1. cubic HfN (space group Fm-3m, cubic), freestanding 0.45-nm-thick (100)-oriented thin film, at 300 K, for charge transport in the [011] direction in a slab of 2 atomic planes: RPBE on rescaled r2SCAN geometries (remark: not checked against measurements) ballistic conductance normalised to width 7.72 G₀/nm, conductance per unit cross-section in the ballistic limit 1.31 ×10¹⁵ S/m², Sharvin conductance per unit area relative to the bulk value 1.16, conductivity relative to bulk at the same constant relaxation time 0.849
2. silicon-assisted abstraction RhCl₃* + Si* → RhCl₂* + SiCl* on Rh(111) precovered with 9.9 Si per nm², cell cross-section 1.01 nm^2: rev-vdW-DF2 d(Rh–Cl) at the transition state for the bond being cleaved 3.21 angstrom, TS Cl···Si distance (bond formation) 2.53 angstrom, magnitude of the imaginary frequency at the transition state in the rigid-slab approximation 94 cm^-1, total net Bader charge of the adsorbed species in the TS geometry -1.84 e, ΔE<sub>ZPE</sub>‡ for the forward reaction 0.00 eV
3. rhombohedral LaAlO<sub>3</sub> (space group R-3c, rhombohedral), H at an interstitial site, μ<sub>tot</sub>(q = 0) = 1 μB, μ<sub>tot</sub>(q = -1) = 0 μB: HSE06 (remark: one charge is never the lowest (negative U)) (0/-) thermodynamic transition level above the valence band edge 3.24 eV, (0/-) thermodynamic transition level below the conduction band edge 2.23 eV
4. β-Si3N4 (space group P63/m), Al on Si's site next to a vacancy of N, on the N site with 3 Si neighbours at a mean 1.73 Å, net spin 0 μB at charge +2 and 1 μB at charge +1: HISS + one-dimensional multiphonon theory with HSE06 coupling (remark: one charge is never the lowest (negative U); such values missed their lab check badly, and real capture can be far faster) σ<sub>p</sub>(T = 300 K) for direct multiphonon capture of a hole at a defect of charge +1 5.6e-21 cm²
5. amorphous SiO<sub>2</sub> with an amorphous Al<sub>2</sub>O<sub>3</sub> overlayer, O atom (bonded to 3 Al at 1.78 to 1.88 Å; 2.5 Å from the defect's centre; 3.1 Å into the amorphous Al2O3 from the interface) at an O vacancy (charge 0; 3.7 Å into the amorphous Al2O3 from the interface) in a stack: HSE06 (remark: one small model of the interface) net charge on O from ground-state IAO population analysis -0.89 e
6. gaseous Cu(nacnac)(NH3), name: ammine(N,N'-dimethyl-2,4-pentanediiminato)copper: binary-encounter-Bethe (BEB) theory on G0W0 levels//ωB97X-D3(BJ) (remark: not checked against measurements) rate coefficient for ionization by electron impact (Maxwell–Boltzmann distribution, k_BT_e = 2 eV) 2.6e-15 m³/s, rate coefficient for ionization by electron impact (Maxwell–Boltzmann distribution, k_BT_e = 3 eV) 1.3e-14 m³/s, rate coefficient for ionization by electron impact (Maxwell–Boltzmann distribution, k_BT_e = 5 eV) 5.8e-14 m³/s, rate coefficient for ionization by electron impact (Maxwell–Boltzmann distribution, k_BT_e = 10 eV) 2.5e-13 m³/s
7. a-In–Ga–Zn–O with cation ratio In:Ga:Zn = 2:3:1, O atom (neighbours Zn at 1.93 Å (which has 4 O), In at 2.08 Å (4 O), In at 2.10 Å (5 O); 2.38 Å from the defect) at an O vacancy holding two H (charge 0; as two H on metals; the missing O was bonded to 2 In and 1 Ga; nearest metals Ga at 1.8 Å, In at 2.1 Å, In at 2.5 Å, Ga at 3.0 Å and Zn at 3.0 Å): HSE06 on r2SCAN geometries (remark: such values missed their lab check; a learned potential made the glass) ¹⁷O QCC (C_Q) 4.97 MHz, quadrupolar asymmetry 0.26
8. cubic WN (space group Pm-3m, cubic), In-for-W substitution, element-rich limits at μ<sub>i</sub> = μ<sub>i</sub>(pure element) or where a vacancy formation energy reaches zero, other compounds neglected: optB86b-vdW on r2SCAN geometries (remark: not checked against measurements) In impurity formation energy in the W-rich limit, referenced to bulk In 3.96 eV, In impurity formation energy in the N-rich limit, referenced to bulk In 2.88 eV
9. fluorinated monoclinic HfO2(-111), with 18.3 F per nm², reaction Hf* + 4 F* + 4 CH3SH(g) → Hf vacancy + Hf(SCH3)4(g) + 4 HF(g) at a top Hf atom (originally bonded to 6 F; already out on the surface, 6.3 Å from its lattice site), in a rebuilt form of the surface, 1.31 nm² cell: HSE06-D3(BJ)//r2SCAN+rVV10 (remark: r2SCAN+rVV10 missed its lab check on which materials etch; the surface has many rebuilt forms, and lower ones may exist; the surface is metastable, as it has a lower form) total reaction energy per atom removed 5.70 eV
10. reaction 5 Ti(C6H6)2(g) + 3 SiH3CH3(g) → Ti5Si3(s) + 10 C6H6(g) + 3/2 C2H4(g) + 6 H2(g): ωB97M-V with measured sublimation enthalpies and rev-vdW-DF2's formation energy of the solid (remark: this method missed its lab check) ΔH(298 K) of reaction -8.07 eV
11. cubic Mg<sub>3</sub>CdTe<sub>4</sub> (space group P-43m, cubic), Si-for-Mg substitution, alloy with ordered site occupancies: r2SCAN+rVV10 unpaired-electron count n<sub>unp</sub> at a net charge of +2 0.0, unpaired-electron count n<sub>unp</sub> at a net charge of +1 1, unpaired-electron count n<sub>unp</sub> at a net charge of 0 0.0, unpaired-electron count n<sub>unp</sub> at a net charge of -1 1, Si site-projected magnetic moment inside the PAW augmentation sphere, defect charge +1 0.17 Bohr magnetons, Si site-projected magnetic moment inside the PAW augmentation sphere, defect charge -1 0.22 Bohr magnetons
12. amorphous HfO2 on amorphous InGa3Zn2O8, O vacancy with added 2 H (charge +4; 1.0 Å into the amorphous HfO2 from the interface; nearest its centre are O at 1.5 Å, H at 1.6 Å and O at 1.8 Å) in a stack: PBEsol on HSE06 geometries (remark: atoms' shifts narrowly missed their lab check; one small model of the interface; includes a wider rearrangement of the stack; the passivant doesn't stay bonded at the defect) defect-induced In 3d core-level binding-energy shift without final-state effects, for an individual atom 3.6 Å from the defect centre 0.43 eV, defect-induced Hf 4f core-level binding-energy shift without final-state effects, for an individual atom 3.6 Å from the defect centre 0.32 eV, defect-induced O 1s core-level binding-energy shift without final-state effects, for an individual atom 3.8 Å from the defect centre 0.42 eV, defect-induced O 1s core-level binding-energy shift without final-state effects, for an individual atom 3.9 Å from the defect centre 0.30 eV, defect-induced Ga 2p core-level binding-energy shift without final-state effects, for an individual atom 3.9 Å from the defect centre 0.58 eV, defect-induced Hf 4f core-level binding-energy shift without final-state effects, for an individual atom 4.2 Å from the defect centre 0.76 eV
13. cubic Sc2O3 (space group Ia-3), interstitial Pt, in the lowest form on its migration path: PBEsol (remark: a rival form or path lies close; not checked against measurements) lowest principal value of the force dipole tensor at defect charge q = +2, Fermi level at the top of the valence band (positive when it dilates the crystal) 7.2 eV, second-largest principal value of the elastic dipole tensor P<sub>ij</sub> at q = +2 with the Fermi level at the valence band edge (positive sign for expansion) 12.2 eV, largest principal value of the elastic dipole tensor in charge state +2 with the Fermi level at the VBM (positive for lattice expansion) 29.3 eV
14. non-crystalline In-Zn oxide of metal composition In:Zn = 1:2, Zn atom (neighbours O at 1.94, 1.99, 2.01 and 2.41 Å; H at 1.63 Å; nearest metal In at 2.95 Å; 1.63 Å from the defect) at an O vacancy with one H 2.6 Å away (charge -1; as H on metal; the missing O was bonded to 2 In and 1 Zn; the metals nearest to the vacant site are Zn at 1.7 Å, In at 1.7 Å, In at 1.9 Å, In at 3.2 Å and Zn at 3.7 Å): HSE06 ΔSCF on r2SCAN geometries (remark: not checked against measurements; a learned potential made the glass; metals trap two of the electrons, and in HSE06 such forms are almost never as stable as charge +1; without the cell's charged background, about 0.2 eV higher per unit of positive charge) ΔBE(Zn 2p) relative to the Zn mean in the defect-free film -0.01 eV
15. GaF3(01-12) at its fivefold site, ligand transfer F* + Ga(NMe2)3 → NMe2* + GaF(NMe2)2, which hands NMe2 to a top Ga atom (originally bonded to 5 F), 2.01 nm² cell: rev-vdW-DF2//r2SCAN+rVV10 (remark: r2SCAN+rVV10 missed its lab check on barriers; a higher saddle may lie on the way; a lower path may exist; other bonds change too; the saddle may be that of another motion) overall barrier including desorption (largest rise from any state to a later one) 2.38 eV
16. bilayer of PtSSe (S-Pt-Se from the bottom) on GaS sliding from AbbA BaC to AbbA CbA stacking, atomic planes listed from the bottom, A/B/C for anions, layers strained to share one in-plane unit cell: LDA (remark: not checked against measurements) peak interlayer shear stress (out of AbbA CbA stacking) 744 MPa